DFT results

Task: estimate the vdW-DF2 result for Ta5TiC5Si (Cm).
Answer: density of states within about 0.4 eV of the Fermi level 0.340 states/eV per atom

Q: What does SCAN+rVV10 give for a cerium-on-titanium substitution in LiNbO3-type zinc metatitanate (R3c) (1 in 8)?
A: The computed widest gap near the Fermi level is 2.368 eV and the computed gap between filled and empty levels is 2.368 eV.
Experimentally, undoped ZnTiO3 (R-3) has a band gap of 3.1 eV.

Q: What does r2SCAN give for a neutral oxygen-site vacancy (site 1 of 3) in namansilite (NaMnSi2O6) (40-atom cell, from the pure elements)?
A: The formation energy is 5.4 eV.

Q: What does r2SCAN give for the (001) surface of ZnTa2O6 (P42/mnm) (4.6 Å film)?
A: The surface energy is 2.9 J/m2.

Q: What does PBEsol give for a potassium-on-barium substitution in BaCO3 (barium carbonate) (Ama2) (25% K)?
A: The lattice constant b is 7.457 Å, the lattice constant c is 4.712 Å, the mean distance from the doped site to its 6 nearest neighbours is 2.902 Å and the change in volume per atom is 1.372 %.

Q: What does HSE12s give for PtPd5 (11-20) (P-6m2) (8.2 Å film)?
A: The computed band gap is 0.0 eV.

Task: estimate the PBEsol+DMFT result for La2ZnCrO6 (11-20) (R-3) (11.1 Å film).
Answer: largest lasting moment of a d shell in the paramagnet 2.906 μB and largest instantaneous moment of a d shell 3.067 μB

Q: What does r2SCAN give for a silver-on-palladium substitution (14-fold site) in Pd3B (Pnma) (4.17% Ag)?
A: The density of states within about 0.4 eV of the Fermi level is 0.350 states/eV per atom.

Task: estimate the r2SCAN result for ZrPtNi2Pd2 (Imm2).
Answer: volume 14 Å³/atom

Q: What does LDA give for the (101) surface of Rh3Ni4 (I4/mmm) (7.8 Å film)?
A: The computed band gap is 0.0 eV.

Task: estimate the r2SCAN result for Ge substituting for Al in antiperovskite La3AlN (Pm-3m) (1 in 8).
Answer: substitution energy -0.8 eV

Q: What does PBEsol give for a neutral Nb vacancy (site 2 of 2) in ZrNb5N6 (R32) (48-atom cell, from the pure elements)?
A: The formation energy is 2.0 eV.

Task: estimate the HISS result for the (010) surface of beta-B2O3 (Cmc21) (4.6 Å film).
Answer: computed band gap 9.1 eV
Experimentally, bulk B2O3 (amorphous) has an optical gap of 7.2 eV (UV absorption edge).

Task: estimate the HSE12 result for Mg3Y3AuCu2 (10-10) (P-62m) (19.2 Å film).
Answer: computed band gap 0.0 eV

Task: estimate the PBEsol result for Hf2TiPd2Ni2As4 (Pm).
Answer: volume 16 Å³/atom

Task: estimate the r2SCAN result for the (010) surface of IrP2 (P21/c) (5.8 Å film).
Answer: electron affinity 4.8 eV

Q: What does PBEsol give for the neutral zinc self-interstitial in MgLa2Pt3Zn4 (P-4m2) (30-atom cell, from the pure elements)?
A: The formation energy is 0.9 eV.

Q: What does PET-OMat-S (machine-learned potential) give for Rh2Cu2Zn3 (R-3m)?
A: The elastic constant C44 is 26.65 GPa and the Poisson's ratio (Hill average) is 0.386.

Q: What does r2SCAN+SOC give for Lu3Sc3Al2N (Fmm2)?
A: The density of states within about 0.4 eV of the Fermi level is 0.794 states/eV per atom and the energy of mixing from Sc6Al2N and Lu6Al2N in the Fm-3m structure is 5.787 meV/atom.

Task: estimate the r2SCAN+SOC result for AuCu3-type YPd3.
Answer: density of states within about 0.2 eV of the Fermi level 0.397 states/eV per atom and mean Fermi velocity 5.228 10⁵ m/s

Task: estimate the HSE06 result for MgIrAgIn (110) (F-43m) (4.6 Å film).
Answer: density of states within about 0.2 eV of the Fermi level 0.433 states/eV per atom

Task: estimate the PBEsol result for the (001) face of PbPo (lead polonide) (Fm-3m) (13.1 Å film).
Answer: ionization potential 4.5 eV

Task: estimate the LDA result for FePd3Cu (Cmcm).
Answer: density of states within about 0.2 eV of the Fermi level 0.577 states/eV per atom, spin polarisation near the Fermi level -50.32 % and largest spin moment on one atom 3.254 μB

Task: estimate the r2SCAN result for a neutral lanthanum-site vacancy in LaMnRuP2 (I-4m2) (25-atom cell).
Answer: mean outward shift of the defect site's first shell of neighbours -0.010 Å and largest shift of a host atom 0.090 Å